First-principles data

Silver at an interstitial site (Ag_i) in Cu6S8Se4Sn3Zn3 (space group Cm, monoclinic) was studied in the study of a defect (r2SCAN, against HSE06's band edges), where its formation energy of the defect with the Fermi level at mid-gap, under growth conditions that favour it equals 1.49 eV and its formation energy of the interstitial with the Fermi level at midgap, referenced to the pure element equals 1.49 eV.
Interstitial Ca in Cd5TeSe4 (space group P3m1) was studied in the study of a defect (r2SCAN+rVV10, against HSE06's band edges), where its formation energy of the defect with the Fermi level at mid-gap, under growth conditions that favour it equals 1.11 eV and its formation energy of the interstitial with the Fermi level at midgap, referenced to the pure element equals -2.11 eV.
F on O's site in NdIO5 (space group C2/c) was studied in the study of a defect (r2SCAN, against HSE06's band edges), where its formation energy of the defect with the Fermi level at mid-gap, under growth conditions that favour it equals 0.66 eV.
Within the study of a defect (r2SCAN, against HSE06's band edges), a platinum dopant on a bismuth site (Pt_Bi) in bismuth scandium oxide (Bi3ScO6) (space group R-3, rhombohedral) is found to have a formation energy of the defect with the Fermi level at mid-gap, under growth conditions that favour it of 1.13 eV.
A magnesium dopant on an aluminum site (Mg_Al) in w-AlN was studied in the study of a defect (r2SCAN, against HSE06's band edges, with one trapped carrier's self-interaction removed), where its formation energy of the defect with the Fermi level at mid-gap, under growth conditions that favour it equals 0.45 eV.
Within the study of a defect (r2SCAN+rVV10, against HSE06's band edges), a palladium dopant on an indium site (Pd_In) in ordered In0.2Ga0.8Sb (space group R3m, rhombohedral) is found to have a formation energy of the defect with the Fermi level at mid-gap, under growth conditions that favour it of 1.25 eV.
Within the study of a defect (r2SCAN, against HSE06's band edges), the nitrogen self-interstitial (N_i) in orthorhombic N4Zr3 is found to have a formation energy of the defect with the Fermi level at mid-gap, under growth conditions that favour it of 3.55 eV and a formation energy of the interstitial with the Fermi level at midgap, referenced to the pure element of 2.76 eV.
Within the study of a defect (r2SCAN, against HSE06's band edges), magnesium at an interstitial site (Mg_i) in calcium gallium oxide (Ca5Ga6O14) (space group Cmc21, orthorhombic) is found to have a formation energy of the defect with the Fermi level at mid-gap, under growth conditions that favour it of -0.04 eV and a formation energy of the interstitial with the Fermi level at midgap, referenced to the pure element of -2.35 eV.
Within the study of a defect (r2SCAN+rVV10, against HSE06's band edges), chlorine at an interstitial site (Cl_i) in silver magnesium aluminum telluride (AgMg2AlTe4) (space group I-42m, tetragonal) is found to have a formation energy of the defect with the Fermi level at mid-gap, under growth conditions that favour it of 1.60 eV and a formation energy of the interstitial with the Fermi level at midgap, referenced to the pure element of -0.76 eV.
Within the study of a defect (r2SCAN+rVV10, against HSE06's band edges, with one trapped carrier's self-interaction removed), zinc at an interstitial site (Zn_i) in magnesium mercury telluride (Mg2HgTe3) (space group Cc, monoclinic) is found to have a formation energy of the defect with the Fermi level at mid-gap, under growth conditions that favour it of 1.57 eV and a formation energy of the interstitial with the Fermi level at midgap, referenced to the pure element of 0.82 eV.
Selenium at an interstitial site (Se_i) in BiSbTe3 (space group P2/m, monoclinic) was studied in the study of a defect (r2SCAN+rVV10, against HSE06's band edges), where its formation energy of the defect with the Fermi level at mid-gap, under growth conditions that favour it equals 1.53 eV and its formation energy of the interstitial with the Fermi level at midgap, referenced to the pure element equals 1.16 eV.
Within the study of a defect (r2SCAN, against HSE06's band edges), hydrogen at an interstitial site (H_i) in barium zinc arsenide (BaZn2As2) (space group P-3m1, trigonal) is found to have a formation energy of the defect with the Fermi level at mid-gap, under growth conditions that favour it of 1.37 eV.